Simulation summary

Crystal & Case & Method & Remark & Result \\
\hline
surface reaction C$_2$H$_4$_ads → CH$_2$CH_ads + H_ads on Mo(110) with 8.0 × 10¹⁴ cm⁻² of preadsorbed O & simulation cell of 1.12 nm² in the surface plane & r2SCAN+rVV10//rev-vdW-DF2 & the same calculation in rev-vdW-DF2 missed its lab check on clean surfaces' barriers; the layer rearranges into a higher form than its reference, and a lower one may exist; any barrier to entering the layer is left out & apparent activation energy relative to the gas-phase reactant -0.71 eV \\
the reaction Al(C2H5)3* → Al(C2H5)2* + C2H5* on Al-terminated Al3Ti(110) precovered with 6.4 I per nm² & 1.4 nm² cell & RPBE//rev-vdW-DF2 & the barrier may be too high, as the path starts above the reactants' lowest state & apparent activation energy relative to the gas-phase reactant 3.70 eV \\
the reaction Rh(acac)(cod)* → Rh(cyclo[CH2CH2CHCHCH2CHCHCH])(acac)* + H* on Rh(111) precovered with 10.2 Si per nm² & 1.57 nm² cell, acac: acetylacetonate, cod: 1,5-cyclooctadiene & r2SCAN+rVV10//rev-vdW-DF2 & the same calculation in rev-vdW-DF2 missed its lab check on clean surfaces' barriers; the barrier may be far too high, as the path may not begin at the reactant's lowest pose; the surface itself rearranges; only an estimate, as no saddle converged; the slab's lower magnetic state isn't used & apparent activation energy relative to the gas-phase reactant -2.93 eV \\
dissociation step *SiH$_3$CH$_3$ → *CH$_3$ + *SiH$_3$ on the (0001) facet of Ru & - & r2SCAN+rVV10//rev-vdW-DF2 & the same calculation in rev-vdW-DF2 missed its lab check; it probably has a faster way to split; only an estimate, as no saddle converged; a reactant or product has no intact minimum & apparent activation energy relative to the gas-phase reactant -2.48 eV \\
the reaction Al(CH3)2Cl* → Al(CH3)2* + Cl* on Al-terminated θ-CuAl2(001) precovered with 10.9 N per nm² & 1.46 nm² cell & RPBE//rev-vdW-DF2 & the surface itself rearranges; may include a further rebuilding of the surface; any barrier to entering the layer is left out & apparent activation energy relative to the gas-phase reactant -0.45 eV \\
SiF$_3$N(CH$_3$)$_2$(ads) → N(CH$_3$)$_2$(ads) + SiF$_3$(ads) on Si-terminated t-MoSi$_2$(112) & - & RPBE//rev-vdW-DF2 & - & apparent activation energy relative to the gas-phase reactant 0.98 eV \\
the reaction SiCl3OC(CH3)(CHC(CH3)(O))* → SiCl2OC(CH3)(CHC(CH3)(O))* + Cl* on Si-terminated MnP-type RhSi(011) (axes b < a < c) & - & RPBE//rev-vdW-DF2 & - & apparent activation energy relative to the gas-phase reactant 0.66 eV \\
the reaction Ir(MeCp)(cod)* → Ir(cyclo[CCH2CH2CHCHCH2CH2CH])(MeCp)* + H* on Ir(111) precovered with 1.2 (MeCp) per nm² & 1.61 nm² cell, cod: 1,5-cyclooctadiene & r2SCAN+rVV10//rev-vdW-DF2 & the same calculation in rev-vdW-DF2 missed its lab check on clean surfaces' barriers; the barrier may be too high, as the path starts above the reactants' lowest state; any barrier to entering the layer is left out & apparent activation energy relative to the gas-phase reactant -0.87 eV \\
reaction Al(CH3)3* → Al(CH3)2* + CH3* on Al/Ni-terminated NiAl(110) precovered with 5.3 CH3 per nm² & simulation cell of 0.94 nm² in the surface plane & RPBE//rev-vdW-DF2 & the saddle has no imaginary mode on a rigid slab & apparent activation energy relative to the gas-phase reactant 0.61 eV; difference in gas-referenced transition-state energy between the covered and clean surfaces (covered − clean) 0.37 eV \\
dissociation of adsorbed SiH$_3$OCH(CH$_3$)$_2$ into SiH$_2$OCH(CH$_3$)$_2$* and H* on Si-terminated C54 TiSi$_2$(111) & - & RPBE//rev-vdW-DF2 & - & apparent activation energy relative to the gas-phase reactant 0.35 eV \\
the reaction Mo(PF3)6* → Mo(PF3)5* + PF3* on Si-terminated Mo3Si(110) & - & RPBE//rev-vdW-DF2 & - & apparent activation energy relative to the gas-phase reactant 1.90 eV \\
Si$_2$Cl$_6$* → SiCl$_2$SiCl$_3$* + Cl* on Co/Si-terminated CoSi(100) & - & RPBE//rev-vdW-DF2 & - & apparent activation energy relative to the gas-phase reactant 0.23 eV \\